Q: What does r2SCAN+rVV10 give for tetragonal La$_4$P$_5$Y (I4/m)?
A: The σ$_{abs}$/V for a small spherical nanoparticle in water at λ = 400–700 nm is 10 μm²/μm³ and the σ$_{abs}$/V for a small spherical nanoparticle in water at λ = 700–1350 nm is 4.7 μm²/μm³.

Q: What does r2SCAN+rVV10 give for Rb2Dy2US6 (C2/m)?
A: The total magnetization excluding 4f moments is 0.00 μB per formula unit.